DFT results

PET-OMAD-S (machine-learned potential) gives Ge2P3N (P21) (remark: doubtful: the cell and its end members may not have kept one structure) an energy of mixing from GeN2 and GeP2 in the Pa-3 structure of 89.31 meV/atom.